BaSnTi2O6 [Amm2] | SevenNet-0 (machine-learned potential) (remark: without LO-TO splitting) | ω_max(Γ): 620 cm^-1
VTaC2 [P-6m2] | r²SCAN | average volume per atom: 10 Å^3/atom
HfWO5 [Cm], +1% biaxial strain parallel to (100), zero out-of-plane strain | PBEsol | calculated E_g: 0.9 eV
InCuOTe [Pmm2], at 1 GPa | PBEsol | average volume per atom: 20 Å^3/atom